Simulation summary

crystal	system	theory	local moment μ(GeF) (within atomic spheres, t = 176.94 fs) [μ_B]	local moment μ(GeF) (within atomic spheres, t = 225.97 fs) [μ_B]
initially bare Ge(100), with buckled dimers (p(2×2)), then modified (added F: 1.6 per nm²)	recoil ejection of GeF from the surface, kick along the outward normal to the group GeF as a whole, which has 3 Ge-Ge bonds to the surface and whose Ge lies 1.68 Å below the highest atom, 1.28 nm² cell at 0 K, one trajectory after a recoil of 5.713 eV	r²SCAN molecular dynamics	0.26	0.33